First-principles data

In₆S₇ (P2₁/m) | r²SCAN | density 4.98 g/cm³ | energy above competing phases 23 meV/atom | cohesive energy 3.39 eV/atom
Ag₂CaLi₃ (C2/m) | r²SCAN | formation energy -0.17 eV per atom
V₂TaC₂ (R3̄m), (0001) facet | LDA | work function 4.69 eV
Pb2Te3 (C2/c) | HSE06 | computed least direct gap 0.84 eV | computed band gap with spin-orbit coupling 0.41 eV
A15 Nb₃Ge (Pm3̄n), dilute Cu dopant | r²SCAN | heat of solution of Cu 0.33 eV | heat of solution of Cu at saturation 0.36 eV | change of volume by one atom of Cu -1.3 Å³ | excess of the heat at saturation over that from the element 0.03 eV
ErCoSi (Pnma), interstitial H | r²SCAN (remark: 4f moments left out) | binding energy of one added H atom 0.20 eV | volume that one added H atom takes up 3.7 Å³ | change of the cell's net moment with one H atom added 0.10 μB
Ni15Si24Bi (P3m1), dilute Bi solute | r²SCAN (remark: with the Bi on Si) | heat of solution of the dopant 1.84 eV | heat of solution of the dopant at saturation 1.84 eV | change of volume by one atom of the dopant 13.7 Å³ | binding energy of the dopant with a vacancy 0.58 eV
BaNaBO₃ (C2/m), (201) facet | r²SCAN | surface energy 0.72 J/m²
La2B4O9 (P-1) | HSE06 | computed least direct gap 6.93 eV | computed band gap with spin-orbit coupling 6.91 eV
Cu₂MgY₂ (P4/mbm) | r²SCAN | energy of the cheapest swap of two unlike atoms 0.93 eV
Mg2Si2AsP3 (C2) | r²SCAN | density 2.64 g/cm³ | energy above competing phases 3 meV/atom | cohesive energy 3.72 eV/atom
Mg7Sn3O2 (Cmmm), (010) surface | RPBE | adsorption energy of N by RPBE 0.11 eV
CaTi4N6 (Cmcm) | r²SCAN | net magnetic moment 0.00 μB per atom
Ga2VO4 (Imma), (001) surface | r²SCAN+U+rVV10 | surface energy 1.27 J/m²
MoW₇Si₁₆O₄₈ (C2) | r²SCAN+U (remark: the magnetic order is undecided) | net magnetic moment 0.22 μB per atom
La₂C₃N₆ (C2/m), (100) facet | r²SCAN+rVV10 | ionization potential 5.24 eV
BiAgOTe (P4/nmm) | r²SCAN+rVV10 | density 9.17 g/cm³ | energy above competing phases 9 meV/atom | cohesive energy 3.42 eV/atom
Y₅Sb₃ (P6₃/mcm) | r²SCAN+rVV10 | elongation of the equilibrium shape 1 | flatness of the equilibrium shape 1.06 | share of the equilibrium shape on its main form of face 39 % | mean surface energy of the equilibrium shape 1.106 J/m² | formation energy of a 5 nm particle -0.880 eV per atom | sphericity of the equilibrium shape 0.96
ZrMgO₃ (R3c), start: r²SCAN | GW (G0W0 from r²SCAN) | computed band gap 7.21 eV
Ga₃AuMg₃ (C2/m) | r²SCAN | net magnetic moment 0.00 μB per atom
Zr5Si3B (P63/mcm), (10-10) surface | r²SCAN | surface energy 1.79 J/m²
CdMgTeSe (R3m) | HSEsol | volume 30.0 Å³ per atom
Al₂Ge₂O₇ (P3̄1m) | HSE06 | computed least direct gap 5.85 eV | computed band gap with spin-orbit coupling 5.82 eV
LiIn2I3 (Pnma) | r²SCAN+rVV10 | net magnetic moment 0.00 μB per atom
NbSe₃ (P2₁/m) | r²SCAN+D4 | formation energy -0.80 eV per atom
HfSc₂₆N₂₇F (F4̄3m), non-spin-polarized | r²SCAN | formation energy -2.15 eV per atom
La4Sn2Sb (I-42d) | r²SCAN | density 6.44 g/cm³ | energy above competing phases 2 meV/atom | cohesive energy 4.61 eV/atom | states at Fermi level 0.85 per eV per atom
NaCl-type RhN | r²SCAN | formation energy 0.79 eV per atom
Pd₅B (P2₁/c) | r²SCAN | net magnetic moment 0.00 μB per atom
Ba4H6O (P42/nmc) | r²SCAN+U ΔSCF, scaled to measurement | estimated energy of Ce³⁺'s lowest 4f-5d absorption 2.51 eV
Ag₂Ba₂Te₃ (C2/m) | derived from HSE06, and from the study of doping limits (r²SCAN, against HSE06's band edges) | span between the two doping limits 0.87 eV
MgMn₂P₂O₈ (P2₁/c) | r²SCAN+U | largest atomic moment 4.21 μB | magnetisation 0.00 T | lead of parallel spins over the best other order -13 meV per magnetic atom